DFT results

compound; symmetry; system; method; remark; result
InAl₇N₈; Cm; substitutional Pt on the In site (Pt_In), chemically ordered alloy; r2SCAN; -; "r_min(Pt–N), charge state q = +3 1.93 Å; displacement of Pt from the lattice site in charge state +3 0.09 Å; r_min(Pt–N), charge state q = +2 1.98 Å; displacement of Pt from the lattice site in charge state +2 0.14 Å; r_min(Pt–N), charge state q = 0 2.09 Å; displacement of Pt from the lattice site in charge state 0 0.07 Å"
YAl₃N₄; Cm; substitutional Pt on the Al site (Pt_Al), ordered compound, not a random alloy, Wyckoff site 2a, 4 × N at d_avg = 1.95 Å; r2SCAN; this charge state isn't settled; "r_min(Pt–N), charge state q = +1 1.93 Å; displacement of Pt from the lattice site in charge state +1 0.10 Å"
Al7BN8; Cm; interstitial Pt, an ordered alloy; HSE06; -; "r_min(Pt–N), charge state q = +4 2.07 Å; r_min(Pt–N), charge state q = +2 1.82 Å; r_min(Pt–B), charge state q = +1 1.93 Å; r_min(Pt–B), charge state q = 0 1.90 Å; r_min(Pt–B), charge state q = -2 1.93 Å"